DFT results

| crystal | theory | remark | result |
|---|---|---|---|
| a-(Si0.79Ti0.21)O2 | r2SCAN+rVV10 | a learned potential made the glass; the cells have voids | harmonic heat capacity (100 K) 0.264 J/(g K); harmonic heat capacity (150 K) 0.409 J/(g K); harmonic heat capacity (200 K) 0.530 J/(g K); harmonic heat capacity (250 K) 0.631 J/(g K); harmonic heat capacity (300 K) 0.715 J/(g K); harmonic heat capacity (400 K) 0.843 J/(g K) |
| amorphous tungsten-tantalum-silicon-boron (50 at.% W, 5 at.% Ta, 8 at.% Si and 37 at.% B) | r2SCAN | a learned potential made the glass | harmonic heat capacity (500 K) 0.212 J/(g K); harmonic heat capacity (600 K) 0.218 J/(g K) |
| a-Si0.355C0.645:H (38 at.% H, 1.772 g/cc) | r2SCAN+rVV10 | a learned potential made the glass | harmonic heat capacity (100 K) 0.228 J/(g K); harmonic heat capacity (150 K) 0.413 J/(g K); harmonic heat capacity (200 K) 0.598 J/(g K); harmonic heat capacity (250 K) 0.774 J/(g K); harmonic heat capacity (300 K) 0.934 J/(g K); harmonic heat capacity (400 K) 1.19 J/(g K) |
| a-SiC4.556 (2.303 g/cc) | r2SCAN+rVV10 | a learned potential made the glass | harmonic heat capacity (100 K) 0.173 J/(g K); harmonic heat capacity (150 K) 0.335 J/(g K); harmonic heat capacity (200 K) 0.496 J/(g K); harmonic heat capacity (250 K) 0.644 J/(g K); harmonic heat capacity (300 K) 0.776 J/(g K); harmonic heat capacity (400 K) 0.990 J/(g K) |
| amorphous C53B28Si19 at 2.455 g/cm³ | r2SCAN+rVV10 | a learned potential made the glass | harmonic heat capacity (500 K) 1.25 J/(g K); harmonic heat capacity (600 K) 1.35 J/(g K) |
| amorphous Al74Si18Y8 oxide | r2SCAN+rVV10 | a learned potential made the glass | harmonic heat capacity (100 K) 0.224 J/(g K); harmonic heat capacity (150 K) 0.381 J/(g K); harmonic heat capacity (200 K) 0.518 J/(g K); harmonic heat capacity (250 K) 0.631 J/(g K); harmonic heat capacity (300 K) 0.721 J/(g K); harmonic heat capacity (400 K) 0.847 J/(g K) |
| amorphous As30Si24Te26Se20 | r2SCAN+rVV10 | a learned potential made the glass | harmonic heat capacity (500 K) 0.309 J/(g K); harmonic heat capacity (600 K) 0.312 J/(g K) |
| iron-zirconium-silicon-phosphorus metallic glass (70 at.% Fe, 5 at.% Zr, 20 at.% Si and 5 at.% P) | r2SCAN | a learned potential made the glass | harmonic heat capacity (500 K) 0.470 J/(g K); harmonic heat capacity (600 K) 0.476 J/(g K) |
| a-Hf18.7Si11.5Al3.7O66 | r2SCAN+rVV10 | a learned potential made the glass | harmonic heat capacity (100 K) 0.141 J/(g K); harmonic heat capacity (150 K) 0.214 J/(g K); harmonic heat capacity (200 K) 0.273 J/(g K); harmonic heat capacity (250 K) 0.320 J/(g K); harmonic heat capacity (300 K) 0.357 J/(g K); harmonic heat capacity (400 K) 0.408 J/(g K) |
| amorphous Ta52Si28Hf20 oxide | r2SCAN+rVV10 | a learned potential made the glass | harmonic heat capacity (100 K) 0.139 J/(g K); harmonic heat capacity (150 K) 0.204 J/(g K); harmonic heat capacity (200 K) 0.256 J/(g K); harmonic heat capacity (250 K) 0.297 J/(g K); harmonic heat capacity (300 K) 0.328 J/(g K); harmonic heat capacity (400 K) 0.372 J/(g K) |
| amorphous Ge23Te48Se29 | r2SCAN+rVV10 | a learned potential made the glass | harmonic heat capacity (500 K) 0.244 J/(g K); harmonic heat capacity (600 K) 0.245 J/(g K) |
| amorphous Fe81B10P9 | r2SCAN | a learned potential made the glass | harmonic heat capacity (500 K) 0.482 J/(g K); harmonic heat capacity (600 K) 0.489 J/(g K) |
| amorphous Si57B24Al19 oxide | r2SCAN+rVV10 | a learned potential made the glass; the cells have voids | harmonic heat capacity (500 K) 1.02 J/(g K); harmonic heat capacity (600 K) 1.10 J/(g K) |
| iron-tungsten-boron metallic glass (67 at.% Fe, 12 at.% W and 21 at.% B) | r2SCAN | a learned potential made the glass | harmonic heat capacity (500 K) 0.377 J/(g K); harmonic heat capacity (600 K) 0.383 J/(g K) |
| a-IZO (Zn:In = 53:47) | r2SCAN+rVV10 | a learned potential made the glass | harmonic heat capacity (500 K) 0.472 J/(g K); harmonic heat capacity (600 K) 0.484 J/(g K) |
| amorphous molybdenum-cobalt-tungsten-boron (44 at.% Mo, 10 at.% Co, 6 at.% W and 40 at.% B) | r2SCAN | a learned potential made the glass | harmonic heat capacity (500 K) 0.359 J/(g K); harmonic heat capacity (600 K) 0.368 J/(g K) |